MEAM (force field) gives Cu₅Pt (No. 10) (remark: without LO-TO splitting) an ω_max(Γ) of 216 cm⁻¹.

PBEsol gives CrV₃ (No. 123) (remark: without LO-TO splitting) an ω_max(Γ) of 302 cm⁻¹.